Simulation summary

With PBE0-D3(BJ) on r2SCAN+rVV10 geometries, we obtain for the reaction Sn-O + H2O → Sn-OH + H-O of one molecule with one Sn-O bond in amorphous SnO2 (at one 1.93 Å bond picked for a low transition state, with the attacked Sn bonded to 5 O, and the leaving O to 2 Sn at an angle of 128° to the bond) (remark: barely checked against measurements; a learned potential made the glass; probably about 0.2 eV too low, to judge by coupled cluster on molecules; the search is unsure in glasses with a metal; the attacked bond doesn't fully break) a saddle-point energy (isolated molecule + pristine glass taken as zero) of -0.52 eV.
With HSE06 on r2SCAN geometries, we obtain for an H atom (neighbours Ga at 1.69 Å (which has 4 O), In at 2.30 Å (5 O), In at 2.32 Å (5 O); nearest O at 2.66 and 2.72 Å) at an O vacancy holding one H (charge +1; as H on metal; the missing O was bonded to 3 In and 1 Ga; nearest metals Ga at 1.8 Å, In at 2.2 Å, In at 2.3 Å, In at 2.8 Å and Ga at 3.4 Å) in amorphous In-Ga-O with In:Ga = 3:1 (remark: such values missed their lab check, which had only other elements; a learned potential made the glass) a C_Q (e²qQ/h) of ²H of 0.052 MHz and a quadrupole asymmetry parameter η of 0.33.
With DFT-PBEsol, we obtain for CuGaP2S6 monolayer, CuInP2S6 structure type (relaxed from a polar start, dipole pointing up) (remark: not checked against measurements; another form is lower than the polar one) an absolute VBM position (referenced to the vacuum above) of -5.766 eV and an E_CBM − E_vac (top side) of -4.177 eV.
With r2SCAN ΔSCF on r2SCAN+rVV10 geometries, we obtain for a C atom (in C8H22N2Si; bonded to 3 H and C; C-C 1.52 Å; one of 5 alike) of reacted SiH2(NHtBu)2 (turned into C8H23N2Si (with H from the slab, on Ru)) on Ru(0001) with 1 ML of H in fcc sites (coverage = 0.63/nm2) (remark: its lab check passed, but had no case like this; other products may be lower; the hole is probably overscreened in this small cell) a C 1s BE (vs. EF, one-point calibration to experiment) of 285.35 eV.